a 3-atom Mo cluster on monolayer WS2, unreacted with the surface by r²SCAN+rVV10 (remark: this method missed its lab check; the flat form isn't level) -> energy of the heaped or upright form less the flat-lying form -0.02 eV
the gas-phase reaction Hf(CH3O)(MeCp)2(CH3) + Si(OH)(NH2)3 → Hf(OSi(NH2)3)(CH3O)(MeCp)(CH3) + MeCpH, second reactant: a molecular model of a silanol on nitride; surface modeled: silicon nitride; MeCpH: 1-methylcyclopentadiene by transition-state theory with Eckart tunneling on PBE0-D3(BJ)//ωB97X-D3(BJ) (remark: not checked against measurements) -> log₁₀ of the second-order rate constant (cm³ molecule⁻¹ s⁻¹) in the infinite-pressure limit at 100 °C -21.8, log₁₀ of the second-order rate constant (cm³ molecule⁻¹ s⁻¹) in the infinite-pressure limit at 200 °C -20.8, log₁₀ of the second-order rate constant (cm³ molecule⁻¹ s⁻¹) in the infinite-pressure limit at 300 °C -20.2, log₁₀ of the second-order rate constant (cm³ molecule⁻¹ s⁻¹) in the infinite-pressure limit at 400 °C -19.7
a-InGaZnO4 (low density, 5.53 g/cc), O atom (bonded to 3 In and 1 Zn; 3.99 Å from the defect) at interstitial H (charge -1; as a hydroxyl; nearest metals Ga at 2.4 Å, Zn at 2.5 Å, Zn at 2.5 Å, Zn at 2.9 Å and Ga at 3.1 Å) by LAK on r²SCAN geometries (remark: such values missed their lab check; a learned potential made the glass; it may ionize in a larger cell; metals trap two of the electrons, and in HSE06 such forms are almost never as stable as charge +1; includes a lasting rearrangement of the glass) -> ¹⁷O quadrupole coupling constant (C_Q) 2.08 MHz
an adlayer of CH3O on Al/Ni-terminated NiAl(110), 0.94 nm² cell by rev-vdW-DF2 (remark: not checked against measurements; the surface itself rearranges; at best metastable in rev-vdW-DF2; may be far too high, as forms that rebuild the surface were set aside) -> adsorbate formation energy, averaged over all adsorbates at 12.8/nm², with respect to CH4(g), H2O(g) and H2(g) 0.75 eV